GFN1-xTB (tight binding) predicts that Ge3C (R-3m) has a min. optical phonon freq. at Γ (imag. as negative) of 42.52 cm-1.

PET-OMAD-S (machine-learned potential) gives In4GaP3Sb2 (R3m) (-0.8% biaxial strain in the (11-20) plane) a min. optical phonon freq. at Γ (imag. as negative) of 27.57 cm-1.

r2SCAN meta-GGA predicts that KHS (P21/m) (-2.4% biaxial strain in the (001) plane) has a min. optical phonon freq. at Γ (imag. as negative) of 55.55 cm-1, an average high-frequency dielectric constant of 2.761 and a long-wavelength index of refraction (isotropic average) of 1.662.

r2SCAN meta-GGA predicts that CsKPdCl4 (Pmmm) (+3% (001) biaxial strain) has a min. optical phonon freq. at Γ (imag. as negative) of 57.10 cm-1, an average high-frequency dielectric constant of 2.517 and a long-wavelength index of refraction (isotropic average) of 1.587.